Simulation summary

A neutral zirconium vacancy in HfZrTaSi6 (P2, no. 3) (36-atom host supercell, chemical potentials taken from the elemental phases) was studied in HSE06 (remark: doubtful: it includes the strain energy of another functional's geometry), where its ΔEf equals 4.86 eV.
Within r2SCAN, a selenium dopant on a fluorine site in a sheet of UO2F2 (1/14 substitution) (remark: doubtful: the result may have an error that comes from the set-up or the analysis) is found to have an ionization energy of 8.02 eV.
Within r2SCAN, a neutral zinc interstitial in Ba2MgAg3Zn4 (P-4m2, no. 115) (30-atom host supercell) is found to have a maximum displacement of a host atom from its unrelaxed position of 1.098 angstrom.
Within PBEsol, AlB2 (10-11) (P6/mmm, no. 191) (6.1 Å slab) is found to have an electronic DOS in a window of about ±0.2 eV centered on the Fermi energy of 0.289 states/eV per atom.
Within PBEsol, MgZn2S2Se (Imm2, no. 44) is found to have an aggregate shear-wave velocity VS of 2.537 km/s and a θD from the mean sound velocity of 305.5 K.
CaMgPt2Al2 (P-3m1, no. 164) was studied in PBEsol, where its lowest optical phonon frequency at Γ (imaginary shown as negative) equals 71.15 cm⁻¹.
Within MACE-MPA-0 (machine-learned potential), BaMgSi (Pnma, no. 62) is found to have an isotropic shear modulus μ (Hill approximation) of 18.05 GPa, a modulus of elasticity (Hill average) of 46.63 GPa, a polycrystalline Poisson's ratio ν (Hill average) of 0.292, a speed of sound (longitudinal, polycrystalline) of 4.055 km/s, an aggregate shear-wave velocity VS of 2.199 km/s and a θD from the mean sound velocity of 240.2 K.
Y3NiIn3Sn2 (P-62m, no. 189) was studied in PBEsol, where its lowest optical phonon frequency at Γ (imaginary shown as negative) equals 80.72 cm⁻¹.